Calculated properties

compound	symmetry	case	theory	result
TaP (tantalum phosphide)	Fm-3m	ISPIN = 1	r²SCAN	E_form -0.5 eV/atom
Au2CuK3As2	C2/m	-	r2SCAN+rVV10	E_form -0.5 eV/atom
NbNa2SbO6	P21/c	-	G0W0 with spin-orbit coupling	computed Eg 4.8 eV
CdIn2Te3	P3m1	-	r2SCAN+rVV10	volume per atom 35 Å3/atom